First-principles data

compound & symmetry & system & functional & remark & surface energy [J/m2] \\
\hline
Ca$_{4}$GeSi & Cmmm & (0 1 0) surface & r2SCAN & - & 0.57 \\
OsSi$_{2}$S$_{2}$ & P2$_{1}$/c & (1 0 $\bar{1}$) surface & r2SCAN & - & 1.21 \\
Tb$_{2}$OBr$_{3}$ & C2/m & (1 0 0) surface & r2SCAN+rVV10 & - & 0.22 \\
TiGe2O6 & Pnnm & (010) surface & r2SCAN & - & 1.10 \\
Nb3CuB3 & Cmcm & (113) surface plane & r2SCAN & - & 3.08 \\
Mo$_{3}$Sb$_{4}$AsTe$_{2}$ & I4/mmm & (1 0 0) surface & r2SCAN+rVV10 & - & 1.25 \\
BeNb2SiO8 & I-4m2 & (310) surface & r2SCAN & - & 1.17 \\
Ir$_{3}$Sn$_{2}$Bi & P$\bar{6}$2m & (0001) surface & r2SCAN & - & 1.07 \\
Na$_{4}$ScAs & I4/mmm & (1 1 2) surface & r2SCAN & - & 0.35 \\
Tm$_{5}$S$_{7}$ & C2/m & (0 0 1) surface, different surface termination & r2SCAN+rVV10 & - & 0.93 \\
TaZn$_{2}$Ga & P4/mmm & (1 1 1) surface & r2SCAN & - & 1.65 \\
Pt$_{2}$SnBi & P$\bar{6}$m2 & (20$\bar{2}$1) surface & r2SCAN & - & 0.90 \\
Cs$_{2}$LiAs$_{7}$ & R3m & (20$\bar{2}$5) surface & r2SCAN+rVV10 & perhaps lowered by a distortion & 0.20 \\
MnRuSn & Pnma & (0 1 0) surface & r2SCAN & - & 1.25 \\
SrLaY$_{3}$Ge$_{3}$O$_{13}$ & P6$_{3}$ & (10$\bar{1}$2) surface & r2SCAN & - & 0.98 \\
Tl$_{2}$Mg$_{2}$O$_{5}$ & P6$_{3}$/mmc & (10$\bar{1}$0) surface & r2SCAN & - & 0.78 \\